With DFT (PBEsol), we obtain for Co1 Cu1 Nb1 (Imma) (+1.6% biaxial strain parallel to (001)) a cell length a of 4.753 angstrom, a cell length b of 4.920 angstrom, a c of 6.643 angstrom, a crystal density of 9.209 g/cm3, a mean nearest-neighbour distance of 2.504 angstrom and a minimum distance from Cu to its nearest neighbors of 2.377 angstrom.